DFT results

gas-phase reaction CHI3 → CHI2 + I by a collision-limit estimate on ωB97M-V//PBE0-D3(BJ) (remark: not checked against measurements) → log10 of an upper bound on the high-pressure rate constant in s⁻¹ (200 °C) -2.3, log10 of an upper bound on the high-pressure rate constant in s⁻¹ (300 °C) 1.1, log10 of an upper bound on the high-pressure rate constant in s⁻¹ (400 °C) 3.5
gas-phase reaction Pt(MeCp)2 → Pt(MeCp) + MeCp by a collision-limit estimate on r2SCAN-D4//PBE0-D3(BJ) (remark: not checked against measurements) → log10 of an upper bound on the high-pressure rate constant in s⁻¹ (200 °C) -12.1, log10 of an upper bound on the high-pressure rate constant in s⁻¹ (300 °C) -6.3, log10 of an upper bound on the high-pressure rate constant in s⁻¹ (400 °C) -2.2
the gas-phase reaction RuCpH(CO)2 → RuH(CO)2 + Cp by a collision-limit estimate on r2SCAN-D4//PBE0-D3(BJ) (remark: not checked against measurements) → log10 of an upper bound on the high-pressure rate constant in s⁻¹ (200 °C) -27.8, log10 of an upper bound on the high-pressure rate constant in s⁻¹ (300 °C) -19.3, log10 of an upper bound on the high-pressure rate constant in s⁻¹ (400 °C) -13.3
gas-phase reaction MoF3(OH)2 → MoF2(OH)2 + F by a collision-limit estimate on r2SCAN-D4//PBE0-D3(BJ) (remark: not checked against measurements) → log10 of an upper bound on the high-pressure rate constant in s⁻¹ (200 °C) -32.6, log10 of an upper bound on the high-pressure rate constant in s⁻¹ (300 °C) -23.8, log10 of an upper bound on the high-pressure rate constant in s⁻¹ (400 °C) -17.7
gas-phase reaction Ge(vinyl)Cl3 → GeCl3 + vinyl by a collision-limit estimate on ωB97M-V//PBE0-D3(BJ) (remark: not checked against measurements) → log10 of an upper bound on the high-pressure rate constant in s⁻¹ (200 °C) -19.5, log10 of an upper bound on the high-pressure rate constant in s⁻¹ (300 °C) -12.8, log10 of an upper bound on the high-pressure rate constant in s⁻¹ (400 °C) -8.0
gas-phase reaction Zr(nPr)(OMe)3 → Zr(OMe)3 + nPr by a collision-limit estimate on CCSD(T)//PBE0-D3(BJ) (remark: not checked against measurements) → log10 of an upper bound on the high-pressure rate constant in s⁻¹ (200 °C) -10.7, log10 of an upper bound on the high-pressure rate constant in s⁻¹ (300 °C) -5.2, log10 of an upper bound on the high-pressure rate constant in s⁻¹ (400 °C) -1.4
gas-phase reaction Rh(EtCp)(C2H4)2 → Rh(C2H4)2 + EtCp by a collision-limit estimate on ωB97M-V//PBE0-D3(BJ) (remark: not checked against measurements; unsure, as CCSD(T) disagrees) → log10 of an upper bound on the high-pressure rate constant in s⁻¹ (200 °C) -15.1, log10 of an upper bound on the high-pressure rate constant in s⁻¹ (300 °C) -8.8, log10 of an upper bound on the high-pressure rate constant in s⁻¹ (400 °C) -4.5
gas-phase reaction NbF5 → NbF4 + F by a collision-limit estimate on r2SCAN-D4//PBE0-D3(BJ) (remark: not checked against measurements) → log10 of an upper bound on the high-pressure rate constant in s⁻¹ (200 °C) -41.2, log10 of an upper bound on the high-pressure rate constant in s⁻¹ (300 °C) -30.9, log10 of an upper bound on the high-pressure rate constant in s⁻¹ (400 °C) -23.6
gas-phase reaction Ta(OtBu)5 → Ta(OtBu)4 + OtBu by a collision-limit estimate on ωB97M-V//PBE0-D3(BJ) (remark: not checked against measurements) → log10 of an upper bound on the high-pressure rate constant in s⁻¹ (200 °C) -24.0, log10 of an upper bound on the high-pressure rate constant in s⁻¹ (300 °C) -15.9, log10 of an upper bound on the high-pressure rate constant in s⁻¹ (400 °C) -10.3
the gas-phase reaction BBr3(PMe3) → BBr3 + PMe3 by a collision-limit estimate on ωB97M-V//PBE0-D3(BJ) (remark: not checked against measurements) → log10 of an upper bound on the high-pressure rate constant in s⁻¹ (200 °C) 2.7, log10 of an upper bound on the high-pressure rate constant in s⁻¹ (300 °C) 5.5, log10 of an upper bound on the high-pressure rate constant in s⁻¹ (400 °C) 7.4
gas-phase reaction SnH3(CF3) → SnH2(CF3) + H by a collision-limit estimate on CCSD(T)//PBE0-D3(BJ) (remark: not checked against measurements) → log10 of an upper bound on the high-pressure rate constant in s⁻¹ (200 °C) -18.2, log10 of an upper bound on the high-pressure rate constant in s⁻¹ (300 °C) -12.0, log10 of an upper bound on the high-pressure rate constant in s⁻¹ (400 °C) -7.7
the gas-phase reaction SiF4(py) → SiF4 + pyridine, py: pyridine by a collision-limit estimate on ωB97M(2)//PBE0-D3(BJ) (remark: not checked against measurements; at the collision or kT/h limit) → log10 of an upper bound on the high-pressure rate constant in s⁻¹ (200 °C) 13.0
gas-phase reaction Ir(MeCp)(C4H6) → Ir(MeCp) + butadiene, C4H6: butadiene by a collision-limit estimate on ωB97M-V//PBE0-D3(BJ) (remark: not checked against measurements) → log10 of an upper bound on the high-pressure rate constant in s⁻¹ (200 °C) -28.8, log10 of an upper bound on the high-pressure rate constant in s⁻¹ (300 °C) -20.1, log10 of an upper bound on the high-pressure rate constant in s⁻¹ (400 °C) -13.9
gas-phase reaction HfCp(OEt)3 → HfCp(OEt)2 + OEt by a collision-limit estimate on ωB97M-V//PBE0-D3(BJ) (remark: not checked against measurements) → log10 of an upper bound on the high-pressure rate constant in s⁻¹ (200 °C) -31.2, log10 of an upper bound on the high-pressure rate constant in s⁻¹ (300 °C) -22.1, log10 of an upper bound on the high-pressure rate constant in s⁻¹ (400 °C) -15.8
gas-phase reaction AlMe3(NCMe) → AlMe3 + MeCN, NCMe: acetonitrile by a collision-limit estimate on PBE0-D3(BJ) (remark: not checked against measurements) → log10 of an upper bound on the high-pressure rate constant in s⁻¹ (200 °C) 9.7, log10 of an upper bound on the high-pressure rate constant in s⁻¹ (300 °C) 11.1, log10 of an upper bound on the high-pressure rate constant in s⁻¹ (400 °C) 12.0
gas-phase reaction ZnF2 → ZnF + F by a collision-limit estimate on CCSD(T)//PBE0-D3(BJ) (remark: not checked against measurements) → log10 of an upper bound on the high-pressure rate constant in s⁻¹ (200 °C) -38.6, log10 of an upper bound on the high-pressure rate constant in s⁻¹ (300 °C) -28.9, log10 of an upper bound on the high-pressure rate constant in s⁻¹ (400 °C) -22.0